First-principles data

GGA-PBE run on theta-Al2O3 (#12), (001) surface plane, 10.9-Å-thick slab finished: valence band maximum below the vacuum level = 6.62 eV
GGA-PBEsol run on trigonal AlGa2P3 (#156), (11-20) surface plane, 3.9-Å-thick slab finished: valence band maximum below the vacuum level = 5.73 eV
DFT-LDA run on orthorhombic O2Zr (#29), (010) surface plane, 10.2-Å-thick slab finished: valence band maximum below the vacuum level = 7.14 eV
GGA-PBEsol run on β-NaFeO2-type GeN2Zn, (100) surface plane, 8.2-Å-thick slab finished: valence band maximum below the vacuum level = 5.58 eV
revPBE+D3(BJ) run on trigonal ordered Mg0.5Zn0.5S0.5Se0.5 (#156), (11-20) surface plane, 6.0-Å-thick slab finished: valence band maximum below the vacuum level = 6.00 eV
GGA-PBE run on O5PTa, slab cut parallel to the (100) plane, thickness t ≈ 10 Å (ordered-cell indices), S substitution at the outermost O sites finished: valence band maximum below the vacuum level = 6.07 eV
WC run on orthorhombic AlAsGa2Sb2 (#44), (100) surface plane, 8.6-Å-thick slab finished: valence band maximum below the vacuum level = 4.60 eV
HSE run on rock-salt AgCl, (110) surface plane, 21.2-Å-thick slab finished: valence band maximum below the vacuum level = 6.43 eV; vs experiment: AgCl (Fm-3m): ionisation energy = 6 eV (photoemission threshold)
PBE+D3(BJ) run on rhombohedral BiSbSeTe2 (#160), free-standing 2D crystal, 3 layers thick (remark: doubtful) finished: valence band maximum below the vacuum level = 4.75 eV
r²SCAN run on chalcopyrite N2NaP (#122), (110) surface plane, 10.5-Å-thick slab finished: valence band maximum below the vacuum level = 5.44 eV
GGA-PBEsol run on β-GaN, (110) surface plane, 6.4-Å-thick slab finished: valence band maximum below the vacuum level = 5.86 eV; vs experiment: GaN (P63mc): ionisation energy = 7.5 eV (p-type; sum of electron affinity and band gap)
DFT-LDA run on SnPtSe4 (P2/m), sheet, 2 layers finished: valence band maximum below the vacuum level = 5.38 eV
GGA-PBEsol run on orthorhombic Cd2MgTe3 (#44), (010) surface plane, 20.6-Å-thick slab finished: valence band maximum below the vacuum level = 5.53 eV
GGA-PBE run on hexagonal CaCuP (#194), (11-20) surface plane, 4.0-Å-thick slab finished: valence band maximum below the vacuum level = 3.84 eV
HSE06@PBE run on orthorhombic ordered Ge0.25Si0.75 (#51), (110) surface plane, H-passivated thin film, t = 4.1 Å finished: valence band maximum below the vacuum level = 6.16 eV
GGA-PBEsol run on trigonal ordered Ga0.75Al0.25Sb (#156), (11-20) surface plane, 10.8-Å-thick slab finished: valence band maximum below the vacuum level = 4.80 eV